Calculated properties

At the optB88-vdW//rev-vdW-DF2 level, the reaction 7/6 Al(CH3)3(g) + TiI4(g) → TiAl(s) + 1/6 AlI3(g) + 7/2 CH3I(g) (remark: this method missed its lab check, putting depositions too far uphill) shows an electronic reaction energy of 3.50 eV, a reaction free energy with each gas at 1 bar (200 °C) of 2.90 eV, a reaction free energy with each gas at 1 bar (300 °C) of 2.78 eV and a reaction free energy with each gas at 1 bar (400 °C) of 2.65 eV.
According to transition-state theory with Eckart tunneling on ωB97M-V//ωB97X-D3(BJ), the gas-phase silylation Ru(C2H5)Cp(CO)2 + SiHCl3 → Ru(SiCl3)Cp(CO)2 + C2H6 (remark: not checked against measurements; part of the path wasn't followed, so the barrier may be higher) has a log10 of the reaction probability per collision (100 °C, high-pressure limit) of -26.6, a log10 of the reaction probability per collision (200 °C, high-pressure limit) of -22.2, a log10 of the reaction probability per collision (300 °C, high-pressure limit) of -19.4 and a log10 of the reaction probability per collision (400 °C, high-pressure limit) of -17.3.
According to DD-PBE0, Cl on O's site in amorphous In-Ga oxide (In:Ga = 1:1) (at an O site originally bonded to Ga at 1.98 Å, Ga at 2.04 Å, In at 2.16 Å, In at 2.54 Å) (remark: a learned potential made the glass; not checked against measurements; one site in one model) has a transition level below conduction band (+1/-1) of -0.87 eV.
According to LAK, Ba2PdP3 in P21/c (r2SCAN structure, axes a < b < c) (remark: without dispersion, so weakly bound layers or chains may lie too far apart) has a mean Fermi velocity of 3.13 ×10⁵ m/s.
At the transition-state theory on HSE06-D3(BJ)//r²SCAN+rVV10 level, the etch step (*Ge)2(*SiF)GeF → the surface without it + GeF2(g) (GeF2 leaving, with its neighbour's F) on Si0.5Ge0.5(100)(2×1) with one F per dimer atom (1.22 nm² supercell) (remark: r2SCAN+rVV10 missed its lab check on barriers; for the first to leave a perfect terrace; one random arrangement of the alloy; the products lie above the transition state) shows a log10 of the rate constant of crossing the barrier in s⁻¹ (25 °C) of -55.0, a log10 of the rate constant of crossing the barrier in s⁻¹ (250 °C) of -25.1 and a log10 of the rate constant of crossing the barrier in s⁻¹ (600 °C) of -9.1.
At the rev-vdW-DF2 level, the reaction MoH* + H* → Mo* + H2* on Si-terminated Mo3Si(110) (remark: this method puts whole depositions too far uphill) shows a reaction energy (each species adsorbed separately) of 0.11 eV.
According to B2GP-PLYP-D3(BJ)//ωB97X-D3(BJ), gas-phase PH3⁺ formation via e⁻ + GeH2(PH3) → GeH2 + PH3⁺ + 2e⁻ (remark: not checked against measurements) has a thermochemical threshold energy at 0 K of 10.57 eV.
According to r2SCAN meta-GGA, an O atom (bonded to 2 In and 1 Zn; 3.53 Å from the defect) at interstitial H (charge -1; as a hydroxyl; nearest metals Zn at 2.6 Å, In at 2.7 Å, In at 2.7 Å, In at 2.8 Å and Zn at 3.0 Å) in In-Ga-Zn oxide (amorphous, 2:1:2 metal atomic ratio) (remark: such values missed their lab check; a learned potential made the glass; metals trap two of the electrons, and in HSE06 such forms are almost never as stable as charge +1; includes a lasting rearrangement of the glass; the sign means little, as η is near 1) has a quadrupole coupling C_Q of ¹⁷O of -5.10 MHz and a field-gradient asymmetry η of 0.96.